DFT results

Nb7WCo16 (P-43m) by r2SCAN+rVV10 (remark: doubtful: it includes the strain energy of another functional's geometry) -> mixing energy relative to NbCo2 and WCo2 in the Fd-3m structure 16.59 meV atom⁻¹
CaAg2In (P63/mmc) by SevenNet-l3i5 (machine-learned potential) -> lowest zone-centre optic mode frequency (negative when imaginary) 14.87 cm⁻¹